Calculated properties

At the GGA-PBEsol level, TiTa2CN2 (P-6m2) (on the lattice of TiW2CN2) (remark: doubtful) shows a largest atomic spin magnetic moment of 0.276 μB.
According to GGA-PBEsol, BiSc2InN4 (P4/mmm, #123) ((001) biaxial strain, ε = -2%) has a perpendicular strain ε_⊥ along the (001) normal of 1.311 %.
At the GGA-PBEsol level, Ba2BiTaO6 (Pmm2, #25) shows a mean high-frequency relative permittivity of 4.838 and a direction-averaged n(0) of 2.200.
At the MACE-MPA-0 (machine-learned potential) level, W4CoP (P4/mcc, #124) shows a Hill shear modulus of 106.8 GPa, an isotropic Young's modulus in the Voigt–Reuss–Hill (VRH) scheme of 283.8 GPa, a single-crystal elastic constant C11 of 424.3 GPa, a single-crystal elastic constant C12 of 244.0 GPa, a single-crystal elastic constant C13 of 201.2 GPa and a single-crystal elastic constant C33 of 358.7 GPa.
At the PBE+D3(BJ) level, In4Te2SeS (P3m1, #156) ((0001) biaxial strain, ε = -4.5%) shows a hole conductivity effective mass (directional harmonic mean) of 0.273 m_e and a mean in-plane normal stress in the tension-positive convention of -3.627 GPa.
At the PET-OMat-S (machine-learned potential) level, HfVSe4 (Cmmm, #65) shows a softest optical mode frequency at q = 0 (negative if unstable) of 19.62 1/cm.
At the r²SCAN level, SrCaRu2O6 (Imm2, #44) (uniaxial strain ∥ [100]: -1.5%) shows a maximum first-shell Ru–neighbour separation r_max of 2.007 Å and an average strain perpendicular to the loading direction of 0.431 %.
According to LDA, YInGa4Al2N8 (Pm, #6) (uniaxial strain ∥ [100]: +1.2%) has an electron effective mass of 0.20 m_e.